surface dissociation step CH2CCCCH2* + * → CH2CCCCH* + H* on Co/Si-terminated CoSi2(110)
functional: r2SCAN+rVV10//rev-vdW-DF2
remark: not checked against measurements
reaction energy (each species adsorbed separately): 0.01 eV

O vacancy with added N near the amorphous HfO2/amorphous InGa3Zn2O8 interface, within non-crystalline HfO2, 5.8 Å from interface no. 1
functional: HISS
remark: one site in one model; shallow levels aren't counted; includes a wider rearrangement of the stack
stable charge with the Fermi level at the VBM of amorphous InGa3Zn2O8: 4 e
stable charge with the Fermi level at the CBM of amorphous InGa3Zn2O8: -1 e

Cu cluster with 3 atoms on H-covered Si(111), at one H per top Si atom, lowest-energy 3D or upright configuration
functional: r2SCAN+rVV10
shortest Cu-Cu distance within the cluster: 2.28 Å
shortest distance to a surface H atom: 1.63 Å
net Hirshfeld spin moment on the cluster: 0.0 μB
adhesion energy against the free cluster frozen in this shape (positive if bound): 3.05 eV

InGaZnO4 in the amorphous phase, Ga atom (neighbours O at 1.81, 1.83, 1.89 and 1.89 Å; nearest metal In at 2.98 Å; 2.45 Å from the defect) at an O vacancy (charge +2; the missing O was bonded to 2 In and 1 Zn; nearest metals In at 2.2 Å, Ga at 2.4 Å, Zn at 2.7 Å, Ga at 3.0 Å and In at 3.0 Å)
functional: r2SCAN
remark: not checked against measurements; a learned potential made the glass; without the cell's charged background, about 0.2 eV higher per unit of positive charge; with the core hole its sign may differ
initial-state Ga 1s binding-energy shift (relative to its element's mean in the defect-free film): -0.11 eV
initial-state Ga 1s binding-energy shift (relative to the same atom without the defect): -0.49 eV

bond scission in Mo(HCl)(NH)Cl2* to give Mo(NH)Cl2* and HCl* on a β-Mo2N(001) slab terminated by Mo and N atoms
functional: rev-vdW-DF2
remark: this method puts whole depositions too far uphill
reaction energy (each species adsorbed separately): -0.10 eV

reaction 3/4 CoSi(s) + SiH3Cl(g) → 3/4 CoSi2(s) + 1/4 SiCl4(g) + 3/2 H2(g)
functional: optB88-vdW//rev-vdW-DF2
remark: not checked against measurements
electronic reaction energy: -0.27 eV
reaction free energy with each gas at 1 bar (200 °C): -0.60 eV
reaction free energy with each gas at 1 bar (300 °C): -0.66 eV
reaction free energy with each gas at 1 bar (400 °C): -0.72 eV

a-HfO2/a-InGaZn4O7 interface with a nearby oxygen vacancy, a-InGaZn4O7 side, 4.0 Å from interface 2, local coordination 1 Ga + 2 Zn, Fermi level at the valence band maximum of a-InGaZn4O7, O2 molecule reference
functional: HSE06
remark: one site in one model; not checked against measurements
formation energy (charge +1): 1.10 eV
formation energy (charge 0): 3.30 eV

Al(Me-amd)Cl2 adsorbed on Al/Ni-terminated NiAl(110), Me-amd: N,N'-dimethylacetamidinate
functional: detailed balance with unit sticking on rev-vdW-DF2
remark: this method missed its lab check on binding energies
log10 of the desorption rate constant in s⁻¹ (200 °C): 3.9
log10 of the desorption rate constant in s⁻¹ (300 °C): 6.6
log10 of the desorption rate constant in s⁻¹ (400 °C): 8.4

monoclinic (P21/c) Hf0.5Zr0.5O2 where Nb occupies 12.5% of the cation sites and N occupies 6.25% of the anion sites, stress-free, Hf14Zr14Nb4O60N4 SQS supercell, one configuration
functional: HSE06 on r2SCAN+rVV10 geometries
remark: not checked against measurements
calculated band gap (counting any defect levels): 4.08 eV

atomic O adlayer on N/Ti-terminated TiN(100), A = 1.07 nm²
functional: r2SCAN+rVV10//rev-vdW-DF2
remark: not checked against measurements
mean formation energy per adsorbate (0.9 per nm², against O2(g)): -3.29 eV
mean formation energy per adsorbate (3.7 per nm², against O2(g)): -3.01 eV
mean formation energy per adsorbate (5.6 per nm², against O2(g)): -2.77 eV

titanium monosilicide (#62), B dopant on a Si site
functional: r2SCAN + defect scattering theory
remark: not checked against measurements; only the initial slope, as a whole at.% may add far less
residual resistivity in the dilute limit (averaged over directions): 6.49 μΩ cm per at.%
residual resistivity in the dilute limit (along a): 6.47 μΩ cm per at.%
residual resistivity in the dilute limit (along b): 6.68 μΩ cm per at.%
residual resistivity in the dilute limit (along c): 6.32 μΩ cm per at.%

gaseous PN, name: phosphorus mononitride
functional: PBE0-D3(BJ)//ωB97X-D3(BJ)
remark: not checked against measurements
adiabatic ionization energy: 11.77 eV
vertical electron affinity: 0.24 eV
adiabatic electron affinity: 0.36 eV
anion vertical detachment energy: 0.43 eV

HfF4 adsorbed on bare monoclinic WO3(001), coverage 0.92 per nm², intact
functional: rev-vdW-DF2//r2SCAN+rVV10
remark: not checked against measurements; partly dissociated, with a bond stretched by over 18%
adsorption energy (negative if bound): -1.35 eV

the gas-phase reaction TaCl4(SMe) → TaCl4 + SMe
functional: r2SCAN-D4//PBE0-D3(BJ)
remark: not checked against measurements
bond dissociation enthalpy at 298 K: 267.7 kJ/mol

C11b WSi2 (109)[010] symmetric tilt grain boundary
functional: RPBE
remark: not checked against measurements
work of separation: 2.94 J/m²

metallic rhodium (#225), freestanding (110) thin film (t = 0.94 nm), 7 monolayers
functional: RPBE on rescaled r2SCAN geometries
remark: functionals differ widely on its moments
density of states at the Fermi level: 1.82 states/(eV atom)

gadolinium-doped wurtzite GaN (16.7% of cation sites), (0001) thin film under 0% biaxial strain, one quasirandom Ga40Gd8N48 supercell, monodomain state
functional: LDA
remark: not checked against measurements
elastic constant C11: 286 GPa
elastic constant C12: 135 GPa
elastic constant C13: 117 GPa
elastic constant C33: 289 GPa
elastic constant C44: 73 GPa

CH3C(CH2)CHC(CH3)CH2O* dissociation to CH3C(CH)CHC(CH3)CH2O* + H* at the (0001) surface of ruthenium
functional: optB88-vdW//rev-vdW-DF2
remark: the same calculation in rev-vdW-DF2 missed its lab check
activation barrier from the adsorbed reactant: 0.42 eV

Ti substituting for In, with H added, near the a-HfO2/a-In3GaZn2O8 interface, within non-crystalline In3GaZn2O8, 3.1 Å from interface no. 1
functional: HISS
remark: one site in one model; not checked against measurements
passivation reaction energy (negative if exothermic) exchanging atoms with H2 molecules (Fermi level at mid-gap of amorphous In3GaZn2O8): -1.53 eV

β-Si3N4(0001) at surface densities of 6.0 F nm⁻² and 6.0 NH nm⁻², etch step (*N)2(*NH)SiF + H2O(g) → (*N)2SiF(OH)···*NH2 (H2O adding across the Si-N back bond (to *NH)), in-plane cell area of 1.50 nm²
functional: RPBE//r2SCAN+rVV10
remark: not checked against measurements
adsorption energy before reaction (negative if bound): -0.05 eV
reaction energy (from the separated reactants to the product): 1.23 eV

gas-phase protolytic ligand exchange between TaF5 and (CH3)3CNH2 forming Ta((CH3)3CNH)F4 and HF
functional: PBE0-D3(BJ)//ωB97X-D3(BJ)
remark: the same calculation in ωB97M-V missed its lab check on transition metals' reaction enthalpies
reaction enthalpy at 298 K: 47.1 kJ/mol

interstitial O in amorphous Ga-Zn oxide (Ga:Zn = 1:2), at a site where it rests at charge 0 as a peroxide ion, with O bonded to Ga at 1.89 Å, Zn at 1.98 Å, and O bonded to Zn at 1.96 Å, Zn at 1.98 Å
functional: DD-PBE0
remark: a learned potential made the glass; not checked against measurements, and a related check on crystals missed; one site in one model
transition level below conduction band (0/-2): 1.82 eV
transition level above valence band (0/-2): 2.32 eV

α-cristobalite SiO2(101) with 4.9 Si-H per nm², etch step (*O)3SiH + HCl(g) → (*O)2SiHCl + *OH (HCl breaking the Si-O back bond), in-plane cell area of 1.63 nm²
functional: r2SCAN+rVV10
highest occupied level of the slab (before the step, relative to vacuum): -8.13 eV
lowest unoccupied level of the slab (before the step, relative to vacuum): -0.74 eV
change in the cell's outward dipole (at the transition state, from the surface before the step): -0.34 e Å

atomic P adlayer on Al/Co-terminated CoAl(110), A = 0.91 nm²
functional: rev-vdW-DF2
work function (1.1 per nm²): 5.09 eV
mean Bader charge per adsorbate (1.1 per nm²): -0.64 e
work function (4.4 per nm²): 5.32 eV
mean Bader charge per adsorbate (4.4 per nm²): -0.67 e
work function (5.5 per nm²): 5.44 eV
mean Bader charge per adsorbate (5.5 per nm²): -0.63 e

Zn+Si co-substituted rocksalt GaN (cation-site fractions: 12.5% Zn, 12.5% Si), stress-free, Ga36Zn6Si6N48 SQS supercell, one configuration
functional: LDA
remark: not checked against measurements
lattice constant a: 4.163 Å

cubic diamond (carbon), substitutional B, uncharged, spin moment 1 μB per defect, 1e20 defects per cm³
functional: r2SCAN + T-matrix and Boltzmann transport
remark: this method missed its lab check; leaves out scattering by the defect's spin or reorientation; the change in the bonds probably reaches beyond the atoms calculated; rough, as its electronic state depends on the k-points; the force constants are rough; sensitive to a small gap between the defect's levels
reduction of the lattice thermal conductivity at 300 K: 45 %
added thermal resistivity at 300 K: 0.34 m K/kW

GaMe3 adsorbed on amorphous Al2O3 with 7.2 F per nm², intact molecule, surface coverage 0.90 nm^-2
functional: ωB97M-V//r2SCAN+rVV10
remark: not checked against measurements; one small patch, and a learned potential made the glass; the surface is metastable, as it has a lower form; at best metastable, as a reacted form is lower in r2SCAN+rVV10; a bond of the surface opens
adsorption energy (negative if bound): -0.95 eV

4H-SiC:N (P63mc, [N] = 1.0×10²¹ cm⁻³, 2.08% of C sites), ordered array of neutral impurities on quasi-cubic (k) sites, 4 nearest-neighbor Si, pure host's r2SCAN lattice, local symmetry 3m, spin-orbit coupling neglected
functional: r2SCAN
remark: the same calculation in HSE06 missed its lab check; another form is close in energy, and other methods may prefer it
optical effective mass (undoped host with as many electrons in rigid bands): 0.430 m_e
unscreened plasma energy (undoped host with as many electrons in rigid bands): 1.80 eV

the gas-phase reaction RuCp(allyl)(CO) → Ru(allyl)(CO) + Cp
functional: ωB97M-V//PBE0-D3(BJ)
remark: not checked against measurements; unsure, as CCSD(T) disagrees
bond dissociation enthalpy at 298 K: 425.7 kJ/mol
Gibbs energy of reaction at 298 K and 1 bar: 358 kJ/mol
Gibbs energy of reaction at 500 K and 1 bar: 312 kJ/mol
Gibbs energy of reaction at 700 K and 1 bar: 267 kJ/mol

clean Au(111) single-crystal surface, ordered monolayer of the phosphonic acid C4H11O3P (R-PO(OH)2 → RPO3H* + ½ H2, R = butyl), 4.58 × 10¹⁴ molecules/cm², 1 per cell
functional: r2SCAN+rVV10 on rev-vdW-DF2 geometries
remark: not checked against measurements; without the herringbone reconstruction
reaction energy per molecule (from the uncoated surface and the gas, negative if favourable): -0.86 eV
work function of the uncoated surface: 5.25 eV

gas-phase ligand exchange between BCl3 and AlI3 to form BCl2I and AlClI2
functional: transition-state theory with Eckart tunneling on ωB97M-V//ωB97X-D3(BJ)
remark: not checked against measurements; overstated, as the saddle lies below the reactants
log10 of the rate constant in cm³ molecule⁻¹ s⁻¹ (100 °C, high-pressure limit): -14.2
log10 of the rate constant in cm³ molecule⁻¹ s⁻¹ (200 °C, high-pressure limit): -14.4
log10 of the rate constant in cm³ molecule⁻¹ s⁻¹ (300 °C, high-pressure limit): -14.4
log10 of the rate constant in cm³ molecule⁻¹ s⁻¹ (400 °C, high-pressure limit): -14.4

In-Zn-O in the amorphous phase (In:Zn at. ratio 1:3), O atom (neighbours Zn at 1.93 Å (which has 4 O), Zn at 1.98 Å (4 O), Zn at 2.05 Å (5 O), In at 2.09 Å (6 O)), quenched sample no. 1, free of defects, convolved with a 1 eV broadening function, energies calibrated on the observed peak of ZnO
functional: r2SCAN with half a core hole
remark: not checked against measurements; a learned potential made the glass
peak cross-section of the O K-edge absorption (1st of 3 peaks): 0.83 Mb
peak cross-section of the O K-edge absorption (2nd of 3 peaks): 1.02 Mb
peak cross-section of the O K-edge absorption (3rd of 3 peaks): 1.03 Mb